Calculated properties

PBEsol+DMFT gives intermetallic Pd<sub>3</sub>Ag<sub>2</sub>Sn [P2/m] a largest long-lived d-shell local moment in the paramagnetic state of 0.008 Bohr magnetons, a largest instantaneous d-shell magnetic moment of 0.633 Bohr magnetons and a m*/m<sub>band</sub> of 1.016.
PBEsol+DMFT predicts that a (110) film of VPt8 (about 12 Å thick, with Pd for the outermost Pt) has a largest long-lived d-shell local moment in the paramagnetic state of 0.368 Bohr magnetons, a largest instantaneous d-shell magnetic moment of 1.907 Bohr magnetons and a m*/m<sub>band</sub> of 1.085.
PBEsol+DMFT predicts that a Ru<sub>Ti</sub> center in geikielite (magnesium titanate) [R-3] (substitution level 1/14) has a largest long-lived d-shell local moment in the paramagnetic state of 1.658 Bohr magnetons and a largest instantaneous d-shell magnetic moment of 2.017 Bohr magnetons.
PBEsol+DMFT predicts that a neutral V<sub>Mn</sub> center (next to 4 As and 4 Mn) in manganese iron arsenide (Mn<sub>2</sub>FeAs) [F-43m] (32 atoms/cell) has a largest long-lived d-shell local moment in the paramagnetic state of 3.067 Bohr magnetons and a largest instantaneous d-shell magnetic moment of 3.307 Bohr magnetons.
PBEsol+DMFT gives LaMo<sub>2</sub>Si<sub>2</sub>C [P4/mmm] a largest long-lived d-shell local moment in the paramagnetic state of 0.134 Bohr magnetons and a largest instantaneous d-shell magnetic moment of 1.729 Bohr magnetons.
PBEsol+DMFT gives PdSi7O16 [P1] (far pair) a largest long-lived d-shell local moment in the paramagnetic state of 1.156 Bohr magnetons and a largest instantaneous d-shell magnetic moment of 1.537 Bohr magnetons.
PBEsol+DMFT predicts that the (10-10) surface plane of tungsten iron phosphide (W<sub>2</sub>Fe<sub>3</sub>P) [P6<sub>3</sub>/mmc] (film thickness 8.2 Å) has a largest long-lived d-shell local moment in the paramagnetic state of 1.800 Bohr magnetons, a largest instantaneous d-shell magnetic moment of 2.335 Bohr magnetons and a m*/m<sub>band</sub> of 2.352.
PBEsol+DMFT gives a neutral V<sub>Nb</sub> center (site 1 of 2) in hafnium tantalum niobium nitride (HfTa<sub>3</sub>Nb<sub>2</sub>N<sub>6</sub>) [P3m1] (48 atoms/cell) a largest long-lived d-shell local moment in the paramagnetic state of 0.174 Bohr magnetons and a largest instantaneous d-shell magnetic moment of 1.571 Bohr magnetons.
PBEsol+DMFT gives the (110) surface plane of hafnium iron germanide (HfFe<sub>2</sub>Ge) [Fm-3m] (film thickness 12.5 Å) a largest long-lived d-shell local moment in the paramagnetic state of 0.972 Bohr magnetons, a largest instantaneous d-shell magnetic moment of 2.020 Bohr magnetons and a m*/m<sub>band</sub> of 1.859.
PBEsol+DMFT predicts that barium titanium ruthenium oxide (Ba<sub>2</sub>TiRuO<sub>6</sub>) [Fm-3m] has a largest long-lived d-shell local moment in the paramagnetic state of 1.584 Bohr magnetons and a largest instantaneous d-shell magnetic moment of 2.008 Bohr magnetons.
PBEsol+DMFT predicts that the (100) surface plane of copper iron antimonide (CuFeSb) [P4/nmm] (film thickness 7.7 Å) has a largest long-lived d-shell local moment in the paramagnetic state of 2.383 Bohr magnetons and a largest instantaneous d-shell magnetic moment of 2.617 Bohr magnetons.
PBEsol+DMFT predicts that a neutral Al vacancy in Ti5AlSb2 [C2/c] (32-atom cell) has a largest long-lived d-shell local moment in the paramagnetic state of 0.274 Bohr magnetons and a largest instantaneous d-shell magnetic moment of 1.704 Bohr magnetons.
PBEsol+DMFT predicts that a neutral V<sub>Ni</sub> center (next to 4 Co, 5 Ge and 4 Ni) in cobalt nickel germanide (CoNiGe) [Pmc2<sub>1</sub>] (24 atoms/cell) has a largest long-lived d-shell local moment in the paramagnetic state of 0.350 Bohr magnetons and a largest instantaneous d-shell magnetic moment of 1.459 Bohr magnetons.
PBEsol+DMFT gives intermetallic Ti<sub>2</sub>AgAu<sub>3</sub>Ga<sub>2</sub> [P4mm] a largest long-lived d-shell local moment in the paramagnetic state of 0.553 Bohr magnetons, a largest instantaneous d-shell magnetic moment of 1.720 Bohr magnetons and a m*/m<sub>band</sub> of 1.430.
PBEsol+DMFT gives Ti<sub>6</sub>CON [P4<sub>2</sub>nm] a largest long-lived d-shell local moment in the paramagnetic state of 0.100 Bohr magnetons, a largest instantaneous d-shell magnetic moment of 1.580 Bohr magnetons and a m*/m<sub>band</sub> of 1.194.
PBEsol+DMFT predicts that GdCoC [P42/mmc] has a largest long-lived d-shell local moment in the paramagnetic state of 0.653 Bohr magnetons and a largest instantaneous d-shell magnetic moment of 1.534 Bohr magnetons.
PBEsol+DMFT predicts that strontium nickel copper arsenide (Sr<sub>2</sub>NiCuAs<sub>2</sub>) [P-6m2] has a largest long-lived d-shell local moment in the paramagnetic state of 0.227 Bohr magnetons and a largest instantaneous d-shell magnetic moment of 0.951 Bohr magnetons.
PBEsol+DMFT gives a neutral V<sub>N</sub> center in ScCoBN [P4/nmm] (32 atoms/cell) a largest long-lived d-shell local moment in the paramagnetic state of 0.165 Bohr magnetons and a largest instantaneous d-shell magnetic moment of 1.420 Bohr magnetons.
PBEsol+DMFT gives Sc4Ru3Co [Fmmm] a largest long-lived d-shell local moment in the paramagnetic state of 0.254 Bohr magnetons, a largest instantaneous d-shell magnetic moment of 1.430 Bohr magnetons and a m*/m<sub>band</sub> of 1.191.
PBEsol+DMFT predicts that a neutral V<sub>Fe</sub> center (site 2 of 3) in intermetallic Mn<sub>3</sub>Fe<sub>3</sub>Ga<sub>2</sub> [Pmmm] (32 atoms/cell) has a largest long-lived d-shell local moment in the paramagnetic state of 2.523 Bohr magnetons and a largest instantaneous d-shell magnetic moment of 2.988 Bohr magnetons.
PBEsol+DMFT gives the (100) surface plane of intermetallic CoPd<sub>2</sub> [C2/m] (film thickness 4.8 Å) a largest long-lived d-shell local moment in the paramagnetic state of 1.853 Bohr magnetons, a largest instantaneous d-shell magnetic moment of 2.005 Bohr magnetons and a m*/m<sub>band</sub> of 4.620.
PBEsol+DMFT gives the (010) surface plane of zirconium titanium vanadium nitride (Zr<sub>3</sub>TiVN<sub>5</sub>) [Imm2] (film thickness 8.9 Å) (remark: not the ground state) a largest long-lived d-shell local moment in the paramagnetic state of 2.553 Bohr magnetons and a largest instantaneous d-shell magnetic moment of 2.795 Bohr magnetons.
PBEsol+DMFT gives intermetallic VPd<sub>2</sub>Ag [Cmmm] a largest long-lived d-shell local moment in the paramagnetic state of 0.877 Bohr magnetons, a largest instantaneous d-shell magnetic moment of 2.154 Bohr magnetons and a m*/m<sub>band</sub> of 1.621.
PBEsol+DMFT predicts that a Co<sub>Pt</sub> center (site 2 of 4) in intermetallic Zr<sub>2</sub>Pt<sub>9</sub>Sn [P4/mmm] (substitution level 1/18) has a largest long-lived d-shell local moment in the paramagnetic state of 0.739 Bohr magnetons and a largest instantaneous d-shell magnetic moment of 1.546 Bohr magnetons.